ytterbium-doped HfO2, antipolar orthorhombic phase (Pbca), 18.8% of cation sites doped, 4.69% of oxygen sites vacant as compensation, relaxed lattice parameters and positions (zero stress), one Hf26Yb6O61 SQS, no configurational averaging by DFT-r2SCAN (remark: not checked against measurements; the polar phase is strongly distorted; a more distorted form of the stress-free polar phase is lower; the antipolar phase is strongly distorted) → E − E_Pca2_1 -28.9 meV per formula unit
strontium-doped ZrO2, antipolar orthorhombic phase (Pbca), 9.38% of cation sites doped, 4.69% of oxygen sites vacant as compensation, relaxed lattice parameters and positions (zero stress), one Zr29Sr3O61 SQS, no configurational averaging by HSE06 on r2SCAN+rVV10 geometries (remark: not checked against measurements) → E − E_Pca2_1 -19.5 meV per formula unit
monoclinic (P21/c) Hf0.25Zr0.75O2 with uncompensated vacancies on 1.56% of the O sites, stress-free, one quasi-random Zr24Hf8O63 cell by r2SCAN+rVV10 (remark: not checked against measurements) → E − E_Pca2_1 -30.1 meV per formula unit
antipolar Pbca HfO2 with a cation-site Sn fraction of 3.12% and an uncompensated O-site vacancy fraction of 1.56%, relaxed lattice parameters and positions (zero stress), one Hf31SnO63 SQS, no configurational averaging by r2SCAN+rVV10 (remark: not checked against measurements) → E − E_Pca2_1 -14.0 meV per formula unit
antipolar o-Hf0.5Zr0.5O2 (Pbca) containing 3.12% La and 3.12% Y on a cation basis plus compensating V_O on 1.56% of the O sublattice, relaxed lattice parameters and positions (zero stress), one Hf15Zr15LaYO63 SQS, no configurational averaging by DFT-PBEsol (remark: not checked against measurements) → E − E_Pca2_1 -11.8 meV per formula unit
non-polar orthorhombic (Pbcn) HfO2 with Ce on 6.25% of the cation sites, with the dopants filling adjacent cation planes in turn, normal to the polar phase's c axis, no external stress, supercell composition Hf30Ce2O64 by DFT (LDA) (remark: not checked against measurements) → E − E_Pca2_1 118.1 meV per formula unit
tetragonal (P42/nmc) Hf0.5Zr0.5O2 with Lu on 12.5% of the cation sites and compensating vacancies on 3.12% of the O sites, stress-free, one quasi-random Hf14Zr14Lu4O62 cell by HSE06 on r2SCAN+rVV10 geometries (remark: the same calculation in r2SCAN+rVV10 missed its lab check) → E − E_Pca2_1 -5.2 meV per formula unit
antipolar o-HfO2 (Pbca) containing 12.5% La and 6.25% Ge on a cation basis plus compensating V_O on 3.12% of the O sublattice, relaxed lattice parameters and positions (zero stress), one Hf26La4Ge2O62 SQS, no configurational averaging by DFT-r2SCAN (remark: not checked against measurements; the polar phase is strongly distorted) → E − E_Pca2_1 3.0 meV per formula unit
monoclinic Hf0.25Zr0.75O2 (P21/c) alloyed with Ce at 3.12% of the metal sites, relaxed lattice parameters and positions (zero stress), one Zr24Hf7CeO64 SQS, no configurational averaging by DFT (LDA) (remark: not checked against measurements) → E − E_Pca2_1 -34.9 meV per formula unit
Al-doped m-Hf0.5Zr0.5O2 (P21/c), 18.8 cat% Al, with 4.69% compensating O vacancies, relaxed lattice parameters and positions (zero stress), one Hf13Zr13Al6O61 SQS, no configurational averaging by r2SCAN+rVV10 (remark: not checked against measurements) → E − E_Pca2_1 -64.8 meV per formula unit
Pbca-phase HfO2:Mo (Mo on 12.5% of cation sites) with compensating cation vacancies on 6.25% of cation sites, relaxed lattice parameters and positions (zero stress), one Hf26Mo4O64 SQS, no configurational averaging by HSE06 on r2SCAN+rVV10 geometries (remark: not checked against measurements) → E − E_Pca2_1 30.7 meV per formula unit
Mn-doped m-HfO2 (P21/c), 3.12 cat% Mn, with 1.56% compensating O vacancies, relaxed lattice parameters and positions (zero stress), one Hf31MnO63 SQS, no configurational averaging by HSE06 on r2SCAN+rVV10 geometries (remark: not checked against measurements) → E − E_Pca2_1 -69.7 meV per formula unit
centrosymmetric orthorhombic (Pbcn) Hf0.5Zr0.5O2 with Ga dopants on 12.5% and Ta dopants on 12.5% of the metal sites, relaxed lattice parameters and positions (zero stress), one Hf12Zr12Ga4Ta4O64 SQS, no configurational averaging by DFT-PBEsol (remark: not checked against measurements) → E − E_Pca2_1 21.2 meV per formula unit
erbium-doped HfO2, antipolar orthorhombic phase (Pbca), 6.25% of cation sites doped, 1.56% of oxygen sites vacant as compensation, relaxed lattice parameters and positions (zero stress), one Hf30Er2O63 SQS, no configurational averaging by HSE06 on r2SCAN+rVV10 geometries (remark: not checked against measurements) → E − E_Pca2_1 -9.5 meV per formula unit
antipolar orthorhombic Pbca Hf0.5Zr0.5O2 with a cerium cation fraction of 9.38%, relaxed lattice parameters and positions (zero stress), one Zr15Hf14Ce3O64 SQS, no configurational averaging by HSE06 on r2SCAN+rVV10 geometries (remark: not checked against measurements) → E − E_Pca2_1 -4.4 meV per formula unit
Ta,N-codoped t-HfO2 (P42/nmc) with 6.25% Ta on the cation sublattice and 3.12% N on the anion sublattice, relaxed lattice parameters and positions (zero stress), one Hf30Ta2O62N2 SQS, no configurational averaging by r2SCAN+rVV10 (remark: this method missed its lab check; the tetragonal cell is distorted, and is tetragonal only on average) → E − E_Pca2_1 69.1 meV per formula unit
tetragonal (P42/nmc) Hf0.5Zr0.5O2 with Sb on 6.25% of the cation sites and compensating vacancies on 1.56% of the O sites, stress-free, one quasi-random Hf15Zr15Sb2O63 cell by r2SCAN+rVV10 (remark: this method missed its lab check; the tetragonal cell is distorted, and is tetragonal only on average) → E − E_Pca2_1 19.1 meV per formula unit
Ta,N-codoped t-HfO2 (P42/nmc) with 3.12% Ta on the cation sublattice and 1.56% N on the anion sublattice, relaxed lattice parameters and positions (zero stress), one Hf31TaO63N SQS, no configurational averaging by r2SCAN+rVV10 (remark: this method missed its lab check; the tetragonal cell is distorted, and is tetragonal only on average) → E − E_Pca2_1 77.6 meV per formula unit
monoclinic (P21/c) ZrO2 with Sc on 3.12% of the cation sites and Ta on 3.12% of the cation sites, stress-free, one quasi-random Zr30ScTaO64 cell by DFT-r2SCAN (remark: not checked against measurements) → E − E_Pca2_1 -51.3 meV per formula unit
lanthanum and tantalum co-doped ZrO2, antipolar orthorhombic phase (Pbca), at 12.5% and 12.5% of cation sites, respectively, relaxed lattice parameters and positions (zero stress), one Zr24La4Ta4O64 SQS, no configurational averaging by DFT-PBEsol (remark: not checked against measurements; the polar phase is strongly distorted) → E − E_Pca2_1 1.3 meV per formula unit
P21/c ZrO2 co-doped with 6.25% Gd and 3.12% Ge on the cation sublattice, charge-compensated by vacancies on 1.56% of O sites, relaxed lattice parameters and positions (zero stress), one Zr29Gd2GeO63 SQS, no configurational averaging by DFT (LDA) (remark: not checked against measurements) → E − E_Pca2_1 -22.0 meV per formula unit
P21/c Hf0.5Zr0.5O2 co-doped with 6.25% Y and 6.25% Sc on the cation sublattice, charge-compensated by vacancies on 3.12% of O sites, relaxed lattice parameters and positions (zero stress), one Hf14Zr14Y2Sc2O62 SQS, no configurational averaging by DFT-PBEsol (remark: not checked against measurements; the polar phase is strongly distorted) → E − E_Pca2_1 -35.0 meV per formula unit
P42/nmc-phase ZrO2 whose cation sites are 12.5% Al and whose O sites are 3.12% vacant, the vacancies compensating the dopant, relaxed lattice parameters and positions (zero stress), one Zr28Al4O62 SQS, no configurational averaging by DFT-r2SCAN (remark: the same calculation in r2SCAN+rVV10 missed its lab check; the polar phase is strongly distorted; the tetragonal cell is distorted, and is tetragonal only on average) → E − E_Pca2_1 -31.8 meV per formula unit
antipolar orthorhombic Pbca HfO2 with a carbon cation fraction of 6.25%, relaxed lattice parameters and positions (zero stress), one Hf30C2O64 SQS, no configurational averaging by DFT-PBEsol (remark: not checked against measurements) → E − E_Pca2_1 -7.2 meV per formula unit